Formula, Symmetry, Case, Method, Remark, Result
Mn6ZnGaSn4, "P6/mmm, No. 191", -, DFT (PBEsol), -, formation energy per atom 0.1 eV per atom
CuSn2, Fm-3m, -, LDA+SOC, -, calculated electronic band gap 0.0 eV
Mg3ZnSTe3, "R3m, No. 160", fixed Cd3ZnSTe3 cell, MACE-MPA-0 (machine-learned potential), -, wavenumber of the lowest-lying optical phonon at the Brillouin zone centre (negative if imaginary) 33.72 cm⁻¹
Sr4NiPtCu2P4, "Imm2, No. 44", -, DFT (r2SCAN), -, theoretical density 5.695 g/cm^3; average distance from each atom to its closest neighbor 2.585 Å; cell length a 4.034 Å; b lattice parameter 17.68 Å; unit-cell edge length c 6.990 Å; average distance between Ni and its 3 nearest neighbours 2.248 Å
Ba3SrC8, "C2, No. 5", -, hybrid DFT (HSE06), -, atomic volume 22 Å³ per atom
TaPtAl, "F-43m, No. 216", -, EAM (force field), without LO-TO splitting, ω_max(Γ) 197 cm⁻¹
cubic zirconium(IV) nitride, -, -, mBEEF, -, formation energy per atom -1.7 eV per atom
VW2TiSi8, P4/mmm, -, PET-OMat-S (machine-learned potential), -, wavenumber of the lowest-lying optical phonon at the Brillouin zone centre (negative if imaginary) 81.84 cm⁻¹
Al (aluminum), -, -2.4% uniaxial deformation along [111], hybrid DFT (HSE06), -, density of states within about 0.2 eV of the Fermi energy 0.341 states/eV per atom; ⟨v_F⟩ 16.59 10⁵ m/s; ΔE vs. the undeformed cell 3.357 meV per atom; applied uniaxial stress (σ > 0 for tension) -2.668 GPa
Cd3Zn3Te5Se, "Cm, No. 8", -, vdW-DF2, -, atomic volume 35 Å³ per atom
BaScAgTe2Se, "Cmcm, No. 63", -, DFT (r2SCAN), -, average distance between Te and its 3 nearest neighbours 2.909 Å
Ag2CdPbS2Se2, "Fmm2, No. 42", -, DFT (r2SCAN), without LO-TO splitting, ω_max(Γ) 267 cm⁻¹
MgSnF6 (magnesium hexafluorostannate), "Fm-3m, No. 225", pressurized to 16 GPa, DFT (r2SCAN), -, wavenumber of the lowest-lying optical phonon at the Brillouin zone centre (negative if imaginary) -152.8 cm⁻¹; average high-frequency dielectric constant 1.910; long-wavelength index of refraction (isotropic average) 1.382; Δn (n_e − n_o) 0.000
Ba4N2BrI, "R-3m, No. 166", -, hybrid DFT (HSE06), -, conduction-band effective mass 0.55 m0
Zr2PdSi2, "Immm, No. 71", -, DFT (r2SCAN), -, electron-phonon coupling constant λ 0.308; electron mean free path λ (300 K) 6.946 nm
Si6GeCSn4, "C2, No. 5", "+2.4% (001) biaxial strain, out-of-plane dimension fixed", DFT (PBEsol), -, density of states within about 0.4 eV of the Fermi energy 0.170 states/eV per atom; ΔE vs. the undeformed cell 12.94 meV per atom; mean biaxial stress (tension positive) 3.638 GPa